DFT results

Calculations on tetragonal Ba2Pt4Ga3Sn (space group P-4m2) with r²SCAN yield a dNN(Pt–Ga) of 2.58 Å, a dNN(Pt–Sn) of 2.68 Å and a dNN(Ba–Pt) of 3.38 Å.

With r2SCAN+rVV10, we obtain for orthorhombic CsGdHgSe3 (space group Cmcm) a Néel transition temperature of 2.9 K, a magnetic ordering temperature in the mean-field approximation of 7.2 K, an asymptotic Curie temperature of -7.9 K, a spin-wave bandwidth of 0.53 meV and a largest spin-wave velocity of 0.29 km s⁻¹.

Calculations on rhombohedral Ca4Zn2Ga (space group R-3m) with r²SCAN yield a Vzz at the Zn nucleus of -0.81 ×10²¹ V/m², an EFG asymmetry parameter η at the Zn site of 0.00, a magnitude of the Zn quadrupole coupling constant of 2.39 MHz, a highest-frequency Zn NQR line of 0.718 MHz, a Vzz at the Ga nucleus of 0.14 ×10²¹ V/m² and an EFG asymmetry parameter η at the Ga site of 0.00.

Calculations on orthorhombic Ba2SrPbS4 (space group Imma) with r2SCAN+rVV10 yield a n(Ba 5p) per atom summed over filled states of 6.0, a centroid of the occupied Ba 5p PDOS (E_VBM = 0) of -11.94 eV, a n(Pb 6s) per atom summed over filled states of 2.0, a centroid of the occupied Pb 6s PDOS (E_VBM = 0) of -6.45 eV, a n(Pb 6p) per atom summed over filled states of 1.6 and a n(S 3p) per atom summed over filled states of 5.3.